SSeTi, two-dimensional structure; DFT-PBEsol; unit-cell edge length a: 3.411 Å; average nearest-neighbor distance: 2.440 Å; thickness between the outermost atoms: 2.967 Å; average distance from Ti to its 6 nearest neighbors: 2.468 Å
Al2GaN5Sc2 (R-3m, rhombohedral), Sn at the Ga position, 1-in-4 replacement; DFT (r2SCAN); unit-cell edge length a: 3.036 Å; c lattice constant: 37.08 Å; average bond length at the dopant site (6 nearest neighbors): 2.154 Å; ΔV/V (per-atom volumes): 1.372 %
CuPt9Sn2 (P4/mmm, tetragonal), Ga at the Pt position (site 4 of 4), 1-in-18 replacement; DFT (r2SCAN); unit-cell edge length a: 3.959 Å; c lattice constant: 12.02 Å; average bond length at the dopant site (12 nearest neighbors): 2.787 Å; ΔV/V (per-atom volumes): 0.138 %
LaMgZn (P31m, trigonal), Li at the Zn position (next to 6 La and 3 Mg), 1-in-9 replacement; DFT (r2SCAN); unit-cell edge length a: 7.467 Å; c lattice constant: 4.742 Å; average bond length at the dopant site (9 nearest neighbors): 3.207 Å; ΔV/V (per-atom volumes): 0.788 %